[r²SCAN] BaAg4 [Fmmm]: interband ε2 (3 eV) = 3.5, interband ε2 (5 eV) = 4.3
[r²SCAN] BaGa2Al4 [Cmmm]: wavelength (dip in reflectance) = 630 nm, reflectance (dip in reflectance) = 66 %
[r²SCAN] La3MgPd2 [P4/mmm]: reflectance (450 nm) = 48 %, reflectance (550 nm) = 49 %, reflectance (633 nm) = 49 %, reflectance (650 nm) = 49 %
[r²SCAN] Cs4TlPu3O12 [C2/m]: electron mass (at 9° from the normal to the bc plane) = 2.2 m_e, electron mass (at 9° from c) = 3.8 m_e, electron mass (along b) = 4.2 m_e
[r²SCAN] Y2ZrGaN [P4/mmm]: mean Bader charge (Y) = 1.50 e, mean Bader charge (Zr) = 1.05 e, mean Bader charge (Ga) = -1.98 e, mean Bader charge (N) = -2.07 e
[r²SCAN] Mg5Zn4 [C2/m]: reflectance (450 nm) = 83 %, reflectance (550 nm) = 80 %, reflectance (633 nm) = 77 %, reflectance (650 nm) = 77 %
[r²SCAN] CuAg6Au5 [Immm]: interband ε2 (0.5 eV) = 33, interband ε2 (0.75 eV) = 13, interband ε2 (1 eV) = 11, interband ε2 (1.25 eV) = 6.2, interband ε2 (1.5 eV) = 3.0, interband ε2 (2 eV) = 1.5
[r²SCAN] Sc2AgZn6 [P6/mmm]: field gradient Vzz (Zn) = -7.52 ×10²¹ V/m², field gradient's asymmetry (Zn) = 0.81, quadrupole coupling size (Zn) = 22.2 MHz, highest NQR line (Zn) = 6.06 MHz